monoclinic NiOsY2Si2Ge2 in Pm
functional: DFT (r2SCAN)
average distance d_avg from Si to the 3 nearest atoms: 2.406 Å

monoclinic Ga4YLaCa2SiGe3 in Cm
functional: DFT (r2SCAN)
average distance d_avg from Si to the 3 nearest atoms: 2.441 Å
average distance d_avg from Ge to the 3 nearest atoms: 2.493 Å

monoclinic FeZrScSi2 in C2/m
functional: DFT (r2SCAN)
average distance d_avg from Si to the 3 nearest atoms: 2.386 Å